compound & symmetry & functional & volume [Å³ per atom] \\
\hline
intermetallic CrGa$_4$ & #229 & vdW-DF3-opt1 & 17 \\